Calculated properties

ωB97M-V//r2SCAN+rVV10 gives the etch step (*Ge)2(*SiF)SiF + HF(g) → (*Ge)2SiF2 + *SiHF (HF breaking the Si-Si dimer bond; Ge in place of two of the site's Si neighbours) on (2×1)-reconstructed Si(100) carrying one F on every dimer atom (periodic surface cell, 1.18 nm² in area) (remark: r2SCAN+rVV10 missed its lab check on barriers) a forward activation barrier starting from the adsorbed reactant of 1.61 eV, a TS energy relative to separated reactants of 1.30 eV, a reverse activation energy of 3.04 eV and a highest overall barrier between any state and a later state on the energy profile of 1.61 eV.
RPBE//r2SCAN+rVV10 predicts that the reaction O-H* + O-Co(C5H5)* → (O)2Co* + CpH (later ligand exchange; following O-H* + CoCp2 → O-Co(C5H5)* + CpH; the grafted Co is bonded to one O and one OH of the surface) on amorphous SiO2 with 4.1 OH per nm² (1.45 nm² cell) (remark: r2SCAN+rVV10 missed its lab check on barriers; a spin crossing wasn't calculated; one patch of a glass that a learned potential made) has an activation energy barrier (E_a) of 1.44 eV, a reverse barrier from the adsorbed products of 0.68 eV and a max(E_j − E_i) over all states i and later states j of the reaction path, including the desorbed state of 1.44 eV.
optB88-vdW//r2SCAN+rVV10 gives the reaction N-H* + MoF6 → N-MoF5* + HF on amorphous Si₃N₄ with F and NH surface densities of 4.3 and 4.3 nm⁻², respectively (1.16 nm² of surface per supercell) (remark: r2SCAN+rVV10 missed its lab check on barriers; its edge-sharing tetrahedra may be unusually reactive; one patch of a glass that a learned potential made; the slab has a lower form) an E_TS − E_IS, with the adsorbed state as initial state (IS) of 0.97 eV and a TS energy relative to separated reactants of 0.50 eV.